Computed values

Hg3 Se2 Te3 Zn2 (space group Cm), neutral Zn monovacancy (next to 2 Se and 2 Te), 30-atom supercell, elemental reference states
functional: GGA-PBEsol
ΔE_f: 1.74 eV

S1 Sb2 Te2 (space group P-1), neutral antisite S on the Sb sublattice (next to 2 S and 4 Te), 30-atom supercell, elemental reference states
functional: HSE06+D3(BJ)
remark: doubtful: it includes the strain energy of another functional's geometry
ΔE_f: 1.02 eV